Calculated properties

crystal, space group, functional, rms thermal displacement of Ca atoms parallel to c at 298 K [angstrom], root-mean-square displacement of calcium perpendicular to the c axis at 298 K [angstrom], rms thermal displacement of B atoms parallel to c at 298 K [angstrom], root-mean-square displacement of boron perpendicular to the c axis at 298 K [angstrom], rms thermal displacement of O atoms parallel to c at 298 K [angstrom], root-mean-square displacement of oxygen perpendicular to the c axis at 298 K [angstrom]
B2Ca3O6, R-3c, r²SCAN, 0.103, 0.079, 0.092, 0.079, 0.125, 0.084